At the PBEsol level, the neutral Zr self-interstitial in ordered Hf0.5Zr0.5O2 in P-4m2 (supercell size: 24 atoms) shows a largest shift of a host atom of 0.194 Å.
According to r2SCAN, the neutral Hf self-interstitial in HfSn3O8 in C222 (supercell size: 36 atoms) has a largest shift of a host atom of 1.732 Å.
According to PBE, the neutral C self-interstitial in TaSiC2 in P6_3mc (supercell size: 32 atoms) has a largest shift of a host atom of 0.410 Å.
At the PBEsol level, the neutral Ga self-interstitial in ordered Ga0.5Al0.5P in R3m (supercell size: 28 atoms) shows a largest shift of a host atom of 0.139 Å.